Simulation summary

According to HISS, TiSn2Se4Te2 in C2/m, #12 (pressurized to 1.5 GPa) has a calculated band gap of 0.00 eV. According to PBEsol+D3(BJ), Sn2CdMgAs4 in I-4, #82 has a volume of 26.9 A^3/atom. At the SOGGA level, ZrSn3Se8 in P-3m1, #164 shows a mh* (harmonic average over directions) of 0.267 m0. According to DFT (LDA), GaInTe2 in P3m1, #156 (remark: without LO-TO splitting) has a maximum zone-center phonon frequency (no LO-TO splitting) of 251 1/cm.